DFT results

Within r2SCAN, orthorhombic BaGePd2 (#63) is found to have a Ge 4p orbital occupancy per atom of 3.2 and a Ge 4p-band center vs. EF (occupied states) of -3.22 eV. Within r2SCAN+U+rVV10, rhombohedral Br8SnV3 (#166) is found to have a Sn 5s orbital occupancy per atom of 2.0, a VBM-referenced center of mass of the occupied Sn 5s partial DOS of -5.40 eV, a Sn 5p orbital occupancy per atom of 1.5, a V 3d orbital occupancy per atom of 3.6, a VBM-referenced center of mass of the occupied V 3d partial DOS of -1.27 eV and a Br 4p orbital occupancy per atom of 5.4. Y4ZnC2S (P-6m2) was studied in r2SCAN, where its Y 4d orbital occupancy per atom equals 1.9, its Zn 3d orbital occupancy per atom equals 10, its Zn 3d-band center vs. EF (occupied states) equals -7.18 eV, its C 2p orbital occupancy per atom equals 3.4, its C 2p-band center vs. EF (occupied states) equals -1.58 eV and its S 3p orbital occupancy per atom equals 4.8. orthorhombic LaP3Si (#33) was studied in r2SCAN, where its La 5d orbital occupancy per atom equals 1.9, its VBM-referenced center of mass of the occupied La 5d partial DOS equals -2.73 eV, its La 4f orbital occupancy per atom equals 0.2, its VBM-referenced center of mass of the occupied La 4f partial DOS equals -1.45 eV, its Si 3p orbital occupancy per atom equals 2.4 and its P 3p orbital occupancy per atom equals 3.7. orthorhombic CrCuS4V (#74) was studied in r2SCAN, where its Cu 3d orbital occupancy per atom equals 9.6, its Cu 3d-band center vs. EF (occupied states) equals -2.35 eV, its Cr 3d orbital occupancy per atom equals 4.7, its Cr 3d-band center vs. EF (occupied states) equals -2.29 eV, its V 3d orbital occupancy per atom equals 3.6 and its V 3d-band center vs. EF (occupied states) equals -2.21 eV. MgNi6As3P (P-6m2) was studied in r2SCAN, where its P 3p orbital occupancy per atom equals 4.0 and its P 3p-band center vs. EF (occupied states) equals -5.80 eV. Within r2SCAN+U, orthorhombic Ca3Mn2O7 (#63) is found to have a Mn 3d orbital occupancy per atom of 4.8, a VBM-referenced center of mass of the occupied Mn 3d partial DOS of -3.88 eV, an O 2p orbital occupancy per atom of 5.1 and a VBM-referenced center of mass of the occupied O 2p partial DOS of -2.11 eV. Within r2SCAN, tetragonal Cs2O9Te4 (#122) is found to have a Cs 5p orbital occupancy per atom of 6.0, a VBM-referenced center of mass of the occupied Cs 5p partial DOS of -6.91 eV, a Te 5s orbital occupancy per atom of 1.4, a VBM-referenced center of mass of the occupied Te 5s partial DOS of -8.13 eV, a Te 5p orbital occupancy per atom of 1.9 and a VBM-referenced center of mass of the occupied Te 5p partial DOS of -4.32 eV. orthorhombic Au3BaIn2 (#63) was studied in r2SCAN, where its Ba 5p orbital occupancy per atom equals 6.0, its Ba 5p-band center vs. EF (occupied states) equals -14.13 eV, its Au 5d orbital occupancy per atom equals 9.7, its Au 5d-band center vs. EF (occupied states) equals -4.67 eV, its In 5s orbital occupancy per atom equals 1.3 and its In 5s-band center vs. EF (occupied states) equals -5.83 eV. Within r2SCAN, VRuRhZn (F-43m) is found to have a V 3d orbital occupancy per atom of 3.8, a V 3d-band center vs. EF (occupied states) of -2.93 eV, a Ru 4d orbital occupancy per atom of 7.6, a Ru 4d-band center vs. EF (occupied states) of -2.89 eV, a Rh 4d orbital occupancy per atom of 8.4 and a Rh 4d-band center vs. EF (occupied states) of -3.49 eV. Within r2SCAN, NbNiGa (F-43m) is found to have a Ga 4p orbital occupancy per atom of 2.5 and a VBM-referenced center of mass of the occupied Ga 4p partial DOS of -2.58 eV. triclinic Cu13Si2 (#2) was studied in r2SCAN, where its Cu 3d orbital occupancy per atom equals 9.8, its Cu 3d-band center vs. EF (occupied states) equals -3.36 eV, its Si 3p orbital occupancy per atom equals 3.4 and its Si 3p-band center vs. EF (occupied states) equals -4.73 eV. Within r2SCAN+rVV10, cubic Ag3Bi4Y3 (#220) is found to have an Y 4d orbital occupancy per atom of 2.0, a VBM-referenced center of mass of the occupied Y 4d partial DOS of -2.18 eV, an Ag 4d orbital occupancy per atom of 9.7, a VBM-referenced center of mass of the occupied Ag 4d partial DOS of -5.47 eV, a Bi 6s orbital occupancy per atom of 1.7 and a VBM-referenced center of mass of the occupied Bi 6s partial DOS of -10.93 eV. triclinic C16H28Mg3N2O24 (#2) was studied in r2SCAN+rVV10, where its O 2p orbital occupancy per atom equals 4.9 and its VBM-referenced center of mass of the occupied O 2p partial DOS equals -3.03 eV. Within r2SCAN, Sc4SiSb (P21/m) is found to have a Sc 3d orbital occupancy per atom of 1.9, a Sc 3d-band center vs. EF (occupied states) of -1.56 eV, a Si 3p orbital occupancy per atom of 3.4, a Si 3p-band center vs. EF (occupied states) of -2.55 eV, a Sb 5s orbital occupancy per atom of 1.6 and a Sb 5s-band center vs. EF (occupied states) of -10.20 eV. Within r2SCAN, hexagonal Ca2Ir12Si7 (#174) is found to have an Ir 5d orbital occupancy per atom of 8.1, an Ir 5d-band center vs. EF (occupied states) of -3.39 eV, a Si 3p orbital occupancy per atom of 2.8 and a Si 3p-band center vs. EF (occupied states) of -4.84 eV. Within r2SCAN, orthorhombic Ba3InIr3 (#63) is found to have an In 5p orbital occupancy per atom of 2.4 and an In 5p-band center vs. EF (occupied states) of -2.55 eV. Within r2SCAN, tetragonal Ba2GaIn4Mg3 (#115) is found to have a Ba 5p orbital occupancy per atom of 6.0, a Ba 5p-band center vs. EF (occupied states) of -13.81 eV, an In 5s orbital occupancy per atom of 1.4, an In 5s-band center vs. EF (occupied states) of -5.32 eV, an In 5p orbital occupancy per atom of 2.9 and an In 5p-band center vs. EF (occupied states) of -1.82 eV. orthorhombic In5Ir3La2 (#36) was studied in r2SCAN, where its La 5d orbital occupancy per atom equals 2.2, its La 5d-band center vs. EF (occupied states) equals -2.69 eV, its La 4f orbital occupancy per atom equals 0.2, its La 4f-band center vs. EF (occupied states) equals -1.70 eV, its Ir 5d orbital occupancy per atom equals 8.1 and its Ir 5d-band center vs. EF (occupied states) equals -2.24 eV. Within r2SCAN, Sc2SbSe (Pnma) is found to have a Sc 3d orbital occupancy per atom of 1.8, a Sc 3d-band center vs. EF (occupied states) of -2.74 eV, a Sb 5s orbital occupancy per atom of 1.6, a Sb 5s-band center vs. EF (occupied states) of -9.91 eV, a Sb 5p orbital occupancy per atom of 4.1 and a Sb 5p-band center vs. EF (occupied states) of -2.96 eV. tetragonal Au2GaLaMg (#119) was studied in r2SCAN, where its Ga 4s orbital occupancy per atom equals 1.5, its Ga 4s-band center vs. EF (occupied states) equals -6.33 eV, its Ga 4p orbital occupancy per atom equals 2.7 and its Ga 4p-band center vs. EF (occupied states) equals -2.91 eV. Y7PdSe5 (Cmcm) was studied in r2SCAN+rVV10, where its Y 4d orbital occupancy per atom equals 2.1, its Y 4d-band center vs. EF (occupied states) equals -3.02 eV, its Pd 4d orbital occupancy per atom equals 9.2, its Pd 4d-band center vs. EF (occupied states) equals -3.30 eV, its Se 4p orbital occupancy per atom equals 4.6 and its Se 4p-band center vs. EF (occupied states) equals -5.13 eV. Na2LaAcS4 (P2/m) was studied in r2SCAN+rVV10, where its S 3p orbital occupancy per atom equals 4.8 and its VBM-referenced center of mass of the occupied S 3p partial DOS equals -1.04 eV. AgMnVCl6 (P-31c) was studied in r2SCAN+U, where its Ag 4d orbital occupancy per atom equals 9.9, its VBM-referenced center of mass of the occupied Ag 4d partial DOS equals -1.90 eV, its Mn 3d orbital occupancy per atom equals 5.2, its VBM-referenced center of mass of the occupied Mn 3d partial DOS equals -3.27 eV, its V 3d orbital occupancy per atom equals 3.4 and its VBM-referenced center of mass of the occupied V 3d partial DOS equals -2.35 eV. Within r2SCAN, tetragonal Ag2BiSn2 (#127) is found to have a Bi 6s orbital occupancy per atom of 1.9, a Bi 6s-band center vs. EF (occupied states) of -10.86 eV, a Bi 6p orbital occupancy per atom of 3.1 and a Bi 6p-band center vs. EF (occupied states) of -2.90 eV. Within r2SCAN, cubic Co6La12Zn (#204) is found to have a Zn 3d orbital occupancy per atom of 10 and a Zn 3d-band center vs. EF (occupied states) of -6.90 eV. Ti4AuC2Bi (P-6m2) was studied in r2SCAN, where its Ti 3d orbital occupancy per atom equals 2.8, its Ti 3d-band center vs. EF (occupied states) equals -2.49 eV, its Au 5d orbital occupancy per atom equals 9.6, its Au 5d-band center vs. EF (occupied states) equals -4.62 eV, its C 2p orbital occupancy per atom equals 3.4 and its C 2p-band center vs. EF (occupied states) equals -3.61 eV. Within r2SCAN, monoclinic Ni2SiY2 (#15) is found to have an Y 4d orbital occupancy per atom of 2.2, an Y 4d-band center vs. EF (occupied states) of -2.38 eV, a Ni 3d orbital occupancy per atom of 8.9, a Ni 3d-band center vs. EF (occupied states) of -2.14 eV, a Si 3p orbital occupancy per atom of 3.2 and a Si 3p-band center vs. EF (occupied states) of -3.27 eV. Within r2SCAN, monoclinic CuLuO8W2 (#13) is found to have a Lu 5d orbital occupancy per atom of 1.1, a VBM-referenced center of mass of the occupied Lu 5d partial DOS of -5.90 eV, a Lu 4f orbital occupancy per atom of 14, a VBM-referenced center of mass of the occupied Lu 4f partial DOS of -4.40 eV, a Cu 3d orbital occupancy per atom of 9.7 and a VBM-referenced center of mass of the occupied Cu 3d partial DOS of -0.81 eV. hexagonal GaLaPdPt (#187) was studied in r2SCAN, where its La 5d orbital occupancy per atom equals 2.0, its La 5d-band center vs. EF (occupied states) equals -2.81 eV, its La 4f orbital occupancy per atom equals 0.2, its La 4f-band center vs. EF (occupied states) equals -2.42 eV, its Pd 4d orbital occupancy per atom equals 9.3 and its Pd 4d-band center vs. EF (occupied states) equals -3.34 eV. trigonal AgF6GeLi (#163) was studied in r2SCAN, where its F 2p orbital occupancy per atom equals 5.6 and its VBM-referenced center of mass of the occupied F 2p partial DOS equals -4.40 eV. Within r2SCAN, monoclinic GdIn3S6 (#11) is found to have a S 3p orbital occupancy per atom of 4.7 and a VBM-referenced center of mass of the occupied S 3p partial DOS of -2.32 eV.